{"formula": "BaLaMgSbO6", "sg": "F-43m", "xc": "hybrid DFT (HSE06)", "calculated least direct gap [eV]": 5.24, "calculated band gap with spin-orbit coupling [eV]": 5.23, "calculated least direct gap with spin-orbit coupling [eV]": 5.23}
{"formula": "C5H6BrClN4", "sg": "C2/c, monoclinic", "xc": "hybrid DFT (HSE06)", "calculated least direct gap [eV]": 4.32, "calculated band gap with spin-orbit coupling [eV]": 4.32}
{"formula": "Ca8AuAs5", "sg": "I-4, tetragonal", "xc": "r2SCAN+rVV10", "calculated least direct gap [eV]": 1.36, "calculated band gap with spin-orbit coupling [eV]": 0.87}
{"formula": "C14H16O5", "sg": "P-1, triclinic", "xc": "hybrid DFT (HSE06)", "calculated least direct gap [eV]": 4.45, "calculated band gap with spin-orbit coupling [eV]": 4.44}
{"formula": "Ca2ZnPN", "sg": "P21/m, monoclinic", "xc": "hybrid DFT (HSE06)", "calculated least direct gap [eV]": 2.14, "calculated band gap with spin-orbit coupling [eV]": 1.68}
{"formula": "Ac2Be2SiO7", "sg": "P-421m", "xc": "hybrid DFT (HSE06)", "calculated least direct gap [eV]": 5.85, "calculated band gap with spin-orbit coupling [eV]": 5.76, "calculated least direct gap with spin-orbit coupling [eV]": 5.76}
{"formula": "Cu2GaAlO2(AsO4)2", "sg": "P21", "xc": "hybrid DFT (HSE06)", "calculated least direct gap [eV]": 4.41}
{"formula": "Cs3Ca2H7", "sg": "I4/mmm, tetragonal", "xc": "DFT (r2SCAN)", "calculated least direct gap [eV]": 3.47}
{"formula": "Bi3TiSbO9", "sg": "P21", "xc": "hybrid DFT (HSE06)", "calculated least direct gap [eV]": 4.42, "calculated band gap with spin-orbit coupling [eV]": 3.81, "calculated least direct gap with spin-orbit coupling [eV]": 3.99}
{"formula": "Sr2Pb2CuFeO6", "sg": "Pmc21, orthorhombic", "xc": "hybrid DFT (HSE06)", "calculated least direct gap [eV]": 2.78, "calculated band gap with spin-orbit coupling [eV]": 2.09}
{"formula": "Ca7HfN6", "sg": "Ibam, orthorhombic", "xc": "hybrid DFT (HSE06)", "calculated least direct gap [eV]": 2.26, "calculated band gap with spin-orbit coupling [eV]": 2.07, "calculated least direct gap with spin-orbit coupling [eV]": 2.26}
{"formula": "lithium tantalate (LiTaO3)", "sg": "R3m, rhombohedral", "xc": "hybrid DFT (HSE06)", "calculated least direct gap [eV]": 5.60, "calculated band gap with spin-orbit coupling [eV]": 4.49, "calculated least direct gap with spin-orbit coupling [eV]": 5.48, "experiment": "LiTaO3 (R3c): smallest direct gap = 4.9 eV (298 K), band gap = 4.7 eV"}